r²SCAN-D4/SMD//B3LYP-D4 predicts that HCl-mediated Ge–O bond scission in the GeO2 model cluster Ge(OH)3-OGe(OH)3 in water (3 more waters included explicitly, 1 mol dm⁻³ etchant with its components already associated, proceeds associatively) (remark: this method missed its lab check; in ωB97M-V/SMD it lies below a neighboring minimum, so is no barrier from that side) has a Gibbs free energy change at 25 °C from the separated reactants to transition state 1 (Ge-Cl bond-forming step) of 16.6 kJ mol⁻¹ and a Gibbs free energy change from the isolated reactants to the second transition state (hydrogen transfer) at 25 °C of 6.3 kJ mol⁻¹.
ωB97M-V/SMD//B3LYP-D4 gives the aqueous cleavage of the Si-C bond of SiF-CH2 at a corner of the cage Si4(CH2)6, whose other corners bear H (a cluster model of SiC) by HF (explicit solvation by 3 further H2O, 1 mol dm⁻³ etchant, by an associative mechanism) (remark: this method missed its lab check; in ωB97M-V/SMD it lies below a neighboring minimum, so is no barrier from that side; a structure keeps a stray imaginary mode) a G_rel of the 1st TS (Si–F formation with 2-fold H transfer, 25 °C, separated reactants as reference) of 126.4 kJ mol⁻¹.